1. monoclinic ordered Sc₀.₁₂₅Al₀.₈₇₅N [Cm, monoclinic], sodium-for-scandium substitution, alloy with an ordered atomic arrangement: HSE06 (remark: a charge may not be stable; the host's gap may be too narrow) trap level Et − Ev (-1/-2) 2.12 eV, trap depth Ec − Et (-1/-2) 3.26 eV
2. NH₂/NH-terminated amorphous Si₃N₄ (4.3 NH₂/nm², 4.3 NH/nm²), reaction N-H* + GeH4 → N-GeH3* + H2, in-plane cell area 1.16 nm², pressure of the gas 10 Pa: transition-state theory on r2SCAN+rVV10 (remark: this method missed its lab check on sticking probabilities; its edge-sharing tetrahedra may be unusually reactive; one patch of a glass that a learned potential made; the slab has a lower form) common logarithm of the net per-site reaction rate in s⁻¹ at 150 °C, competition from other reactions ignored -18.5, common logarithm of the net per-site reaction rate in s⁻¹ at 250 °C, competition from other reactions ignored -14.8, common logarithm of the net per-site reaction rate in s⁻¹ at 350 °C, competition from other reactions ignored -12.3, common logarithm of the net per-site reaction rate in s⁻¹ at 450 °C, competition from other reactions ignored -10.4
3. amorphous multicomponent oxide with In, Ga and Zn cations in a mole ratio of 3:1:2, O atom (bonded to 1 Ga and 3 Zn; 2.75 Å from the defect) at interstitial H (charge +1; as a hydroxyl; nearest metals Zn at 2.3 Å, Ga at 2.4 Å, Zn at 2.7 Å, In at 2.8 Å and Ga at 2.9 Å): r2SCAN (remark: not checked against measurements; a learned potential made the glass; without the cell's charged background, about 0.2 eV higher per unit of positive charge; with the core hole its sign may differ) O 1s binding energy shift in the initial-state approximation, relative to the O mean in the pristine film -0.50 eV, ΔEB(O 1s, initial state) with respect to the same site in the defect-free cell 0.18 eV
4. amorphous InGaZnO4, O atom (of a hydroxyl; neighbours Ga at 1.95 Å (which has 4 O), In at 2.31 Å (5 O), In at 2.37 Å (5 O); H at 0.983 Å; 0.98 Å from the defect) at interstitial H (charge +1; as a hydroxyl; nearest metals Ga at 2.4 Å, Ga at 2.6 Å, In at 2.7 Å, In at 2.8 Å and In at 2.8 Å): LAK ΔSCF on r2SCAN geometries (remark: a learned potential made the glass; without the cell's charged background, about 0.2 eV higher per unit of positive charge) O 1s binding energy relative to the average for oxygen in the defect-free film 2.07 eV
5. amorphous HfO₂ surface with an OH density of 6.7 nm⁻², reaction O-H* + HfCl4 → O-HfCl3* + HCl at a full inhibitor layer of 2,2,6,6-tetramethyl-3,5-heptanedione (enol) (bound by Hthd + OH* → C11H19O2* + H2O; 1.7 per nm²), in-plane cell area 1.19 nm²: r2SCAN+rVV10 (remark: a surface atom is drawn up, over an unknown barrier; an unconfirmed saddle; one patch of a glass that a learned potential made) reacting H–Cl bond distance at the saddle point 1.30 Å, reacting Hf–O bond distance at the saddle point 1.88 Å, reacting O–H bond distance at the saddle point 2.00 Å, reacting Hf–Cl bond distance at the saddle point 3.78 Å
6. amorphous multicomponent oxide with In, Ga and Zn cations in a mole ratio of 4:1:1, Zn atom (bonded to 5 O at 1.94 to 2.19 Å), non-defective cell, melt-quench realization 2: r2SCAN (remark: such values missed their lab check; a learned potential made the glass) C_Q (e²qQ/h) of ⁶⁷Zn 30.5 MHz, electric-field-gradient (EFG) asymmetry η 0.51
7. N occupying the oxygen site in a-Ga₂O₃, on a threefold-coordinated O site with Ga neighbors at 1.81, 1.89 and 1.90 Å in the pristine host: DD-PBE0 (remark: a learned potential made the glass; not checked against measurements, and a related check on crystals missed; one site in one model) trap depth Ec − Et (+1/-1) 1.92 eV, trap level Et − Ev (+1/-1) 3.05 eV
8. alpha-aluminum oxide, oxygen monovacancy, overall spin moment 1 μB when the defect charge is +1, 0 μB when it is 0: HISS (remark: such values missed their lab check) energy released on relaxing charge state +1 from the equilibrium geometry of charge state 0 to its own 1.79 eV, Huang–Rhys factor on the q = +1 potential energy surface, starting from the q = 0 structure 28, effective vibrational energy ħΩ of the charge +1 state along the +1/0 configuration coordinate 57 meV, energy released on relaxing charge state 0 from the equilibrium geometry of charge state +1 to its own 1.70 eV, Huang–Rhys factor on the q = 0 potential energy surface, starting from the q = +1 structure 27, effective vibrational energy ħΩ of the charge 0 state along the +1/0 configuration coordinate 55 meV
9. HCOOH* → CHOH* + O* on Mo(110) precovered with 10.7 O/nm², slab cell with a surface area of 1.12 nm²: optB88-vdW//rev-vdW-DF2 (remark: the same calculation in rev-vdW-DF2 missed its lab check on clean surfaces' barriers; the layer has a lower arrangement that the search missed; the barrier may be far too high, as the path may not begin at the reactant's lowest pose; counts from the reactant's rearranged layer; the top may be too high, as its layer is in a higher form than the reactant's; any barrier to entering the layer is left out) transition-state energy referenced to the vapour-phase reactant -0.02 eV
10. wurtzite-structure (B4) CoO(0001) with 5.7 bridging OH per nm², standing in for the native oxide of cobalt, bis(ethylcyclopentadienyl)ruthenium adsorbed on a full inhibitor layer of aniline (bound by aniline + OH* → C6H6N* + H2O; 3.6 per nm²), less one molecule per cell,, in-plane cell area 1.40 nm²: rev-vdW-DF2//r2SCAN+rVV10 (remark: not checked against measurements; includes a rearrangement of the surface; the reference layer relaxed to a lower form; this method nearly closes the oxide's gap) E_ads of the molecule (negative = bound) -1.00 eV
11. first transition state in the aqueous oxidation of the Si-Si bond of SiH2-SiH2 in the ring SiH2(SiH2)3 (a cluster model of amorphous silicon) by peracetic acid, 3 further explicit waters, etchant at 1 mol/L, multistep oxidation; at this point: Si-O forms and 2 H transfers: B3LYP-D4/C-PCM Si(central)–Si(leaving) bond length 2.389 Å, magnitude of the imaginary vibrational frequency 482 cm-1
12. thiophene adsorbed on bare TiN(100), associative (non-dissociative) adsorption at 0.86 nm⁻²: vdW-DF2 d_min(C_ads-Ti_surf) 2.32 Å
13. P replacing Si at the Σ11 (113)[11̄0] STGB in fluorite-structure NiSi₂, most stable site, solute coverage of 1 atom per 0.72 nm²: r2SCAN shortest P–Ni interatomic distance involving the solute 2.23 Å, shortest P–Si interatomic distance involving the solute 2.24 Å, Bader charge on the P solute atom -0.78 e, Voronoi polyhedral volume of the P solute atom 15.9 Å3
14. CO₂* -> CO* + O* on IrSi(011) with Si termination, in the b < a < c setting: harmonic transition-state theory on r2SCAN+rVV10//rev-vdW-DF2 (remark: the same calculation in rev-vdW-DF2 missed its lab check on barriers) log₁₀ of the forward rate constant kf (s⁻¹) at 200 °C 6.0, log₁₀ of the forward rate constant kf (s⁻¹) at 300 °C 7.3, log₁₀ of the forward rate constant kf (s⁻¹) at 400 °C 8.2, 300 °C reverse rate constant per site at unit coverages, log10(k/s⁻¹) 10.9, log10 of the probability of reaction per surface impingement from the gas at 300 °C 0.0
15. pair of neutral He and V atoms in vacuum, Φ = V/VC, with VC the bare-nucleus Coulomb repulsion, lowest electronic state found: scalar-relativistic r2SCAN (remark: not checked against measurements; r2SCAN's free V atom has a configuration that isn't the lowest in CCSD(T)) screening function at r = 1.6 Å 0.00165, screening function at r = 1.8 Å 0.000823, screening function at r = 2 Å 0.000528, screening function at r = 2.2 Å 0.000404, screening function at r = 2.4 Å 0.000322
16. gas-phase reaction TiI → Ti + I: CCSD(T)//PBE0-D3(BJ) (remark: a ground state's spin is unsure) bond dissociation enthalpy (BDE) at 298 K 270.7 kJ mol⁻¹